Calculated properties

Formula  Space group  System  Theory  Remark  Result
Hf2Ge  I4/mcm, no. 140  ε_biax = +0.8% in the (110) plane  r2SCAN+SOC  -  strain energy per atom 2.163 meV atom⁻¹; mean biaxial stress (tension positive) 2.252 GPa
Ag2GeS3  Cmc21  +0.8% biaxial strain in the (100) plane  SevenNet-l3i5 (machine-learned potential)  -  strain energy per atom 0.522 meV atom⁻¹; mean biaxial stress (tension positive) 0.451 GPa
IrAsTe  Pca2_1, no. 29  ε = -2.25% along [010], all other strain components zero  PET-MAD-S 1.6 (machine-learned potential)  -  strain energy per atom 8.379 meV atom⁻¹; uniaxial tensile stress (negative in compression) -6.180 GPa
In2MgSe2Te2  C2, no. 5  ε_biax = -3.6% in the (001) plane  SevenNet-0 (machine-learned potential)  -  strain energy per atom 13.81 meV atom⁻¹; mean biaxial stress (tension positive) -1.804 GPa
ZnRu4V2Si  P4/nmm, no. 129  (100) biaxial strain, ε_∥ = +4.5%, ε_⊥ = 0  r²SCAN  doubtful  strain energy per atom 87.13 meV atom⁻¹
Rh8Au  I4/mmm  -3% biaxial strain in the (001) plane, other dimensions held  GFN1-xTB (tight binding)  -  strain energy per atom 34.56 meV atom⁻¹; mean biaxial stress (tension positive) -14.64 GPa
ScYLa2O6  P-6m2, no. 187  uniaxial strain ∥ [0001]: -2%  PET-OMat-S (machine-learned potential)  -  strain energy per atom 7.269 meV atom⁻¹; uniaxial tensile stress (negative in compression) -5.910 GPa
Bi2Te3O10  C2/c, no. 15  (001) biaxial strain, ε_∥ = -2.25%, ε_⊥ = 0  MACE-MPA-0 (machine-learned potential)  doubtful: it relaxed to a cell whose proportions differ from the given one's by over 8%  strain energy per atom 3.598 meV atom⁻¹; mean biaxial stress (tension positive) -1.597 GPa
Sn4Ge10SiC  P1, no. 1  ε_biax = -0.75% in the (001) plane  GGA-PBEsol  -  strain energy per atom 0.997 meV atom⁻¹; mean biaxial stress (tension positive) -0.824 GPa
Al4CuCoTi2  R-3m, no. 166  ε_biax = -0.5% in the (11-20) plane  SevenNet-l3i5 (machine-learned potential)  -  strain energy per atom 0.353 meV atom⁻¹; mean biaxial stress (tension positive) -0.812 GPa
paramontroseite VO2  Pnma, no. 62  ε = +2% along [001], all other strain components zero  PET-OMat-S (machine-learned potential)  doubtful: it relaxed to a cell whose proportions differ from the given one's by over 8%  strain energy per atom 1.720 meV atom⁻¹; uniaxial tensile stress (negative in compression) 2.340 GPa
Cu2ZnO4  I41/a  -2.4% biaxial strain in the (001) plane  r²SCAN  -  strain energy per atom 10.91 meV atom⁻¹; mean biaxial stress (tension positive) -7.695 GPa